Within DFT-r2SCAN, SrPbW$_{2}$O$_{8}$ [No. 82] (at the lattice parameters of BaSrW$_{2}$O$_{8}$) is found to have a harmonic average of the effective mass of holes over crystal directions of 3.010 mₑ. Eu$_{2}$H$_{3}$Cl [No. 164] (+2.4% (0001) biaxial strain, out-of-plane dimension fixed) was studied in GAM, where its calculated E$_{gap}$ equals 1.05 eV.